Calculated properties

| Crystal | Space group | System | Theory | Remark | Principal ²⁵Mg hyperfine value (smallest in size) [MHz] | Principal ²⁵Mg hyperfine value (middle in size) [MHz] | Principal ²⁵Mg hyperfine value (largest in size) [MHz] |
|---|---|---|---|---|---|---|---|
| periclase (MgO) | - | Au(Mg), charge 0, spin 1/2, about D4h symmetry, nucleus: Mg with 6 O at 2.04 to 2.11 Å, 4.24 Å from the atom with the most spin, mean of 4 alike | HSE06 hybrid DFT | the isotropic part lacks core polarization | -2.63 | -2.64 | -3.95 |
| monoclinic HfO2 | P21/c | Mg(Hf)–Cu(i) pair, charge +2, spin 1/2, about C1 symmetry, nucleus: Mg with 7 O at 2.02 to 2.44 Å and 1 Cu at 2.49 Å, part of the defect, 2.15 Å from the atom with the most spin | HSE06 hybrid DFT | the isotropic part lacks core polarization | 1.44 | 2.36 | 2.38 |
| β-Ga2O3 | - | F(O)–Mg(Ga) pair, charge +1, spin 1/2, on the O site with 3 Ga at a mean 1.91 Å and the Ga site with 6 O at a mean 2.00 Å, about C1 symmetry, nucleus: Mg with 5 O at 1.96 to 2.13 Å and 1 F at 2.11 Å, part of the defect, 2.13 Å from the atom with the most spin | HSE06 hybrid DFT | the isotropic part lacks core polarization | 1.61 | 2.49 | 2.50 |